Compound & Space group & System & Functional & Remark & Result \\
\hline
TiRuRhZn & P4mm & - & LDA & doubtful: it includes the strain energy of another functional's geometry & heat of formation -0.6 eV per atom \\
(001)-oriented Cu2HfS2Se surface & C2/m & 19.9 Å thick & GGA-PBEsol & - & E_vac − E_CBM 4.1 eV \\
Ta2Fe3Co & P6_3/mmc & - & LDA & - & net magnetization 0.7 μB/atom \\
In3PAs2 & Imm2 & - & SevenNet-0 (machine-learned potential) & - & B0 46 GPa \\
Cd4ZnSSe4 & R3m & (11-20) surface, 8.4 Å film & LDA & doubtful: it includes the strain energy of another functional's geometry & γ_surf 0.4 J/m^2 \\
GaAlP2 & R-3m & - & SG4 & - & heat of formation -0.2 eV per atom \\
HfZr2N & Cmc2_1 & - & GGA-PBEsol & - & heat of formation -1.0 eV per atom \\
Na2InGaSe4 & I-4 & (100) surface, 16.8 Å film & GGA-PBEsol & - & γ_surf 0.4 J/m^2 \\
YAu4Zn3 & R-3m & point defect Sc_Y, 1 out of 4 & GGA-PBEsol & - & substitutional energy 0.5 eV \\
(100)-oriented MgMnP surface & P4/nmm & 3.7 Å thick & GGA-PBEsol & - & work function φ 3.9 eV \\
Co2PtNi8 & C2/m & - & SevenNet-l3i5 (machine-learned potential) & - & atomic volume 11 Å3/atom \\
K2Cu3Ge5O14 & P-1 & Pb substituting for Ge (site 3 of 3), 1 in 5 & HSE & doubtful & computed max. energy gap near EF 2.484 eV \\
W3MoSSe7 & Pm & point defect V_Se (q = 0) (site 4 of 7), 24 atoms per supercell & rVV10 & - & computed max. energy gap near EF 0.336 eV; computed E_LUMO − E_HOMO 0.336 eV \\
stannite Cu2HgGeS4 & I-42m & Pb substituting for Cu, 1 in 8 & r²SCAN+rVV10+SOC & doubtful: it includes the strain energy of another functional's geometry & substitutional energy 2.0 eV \\
Ni6Zn2Ge & P-62m & - & r²SCAN & - & heat of formation -0.1 eV per atom \\
Co2Pt5Ni3 & C2/m & - & GGA-PBEsol & - & net magnetization 0.8 μB/atom \\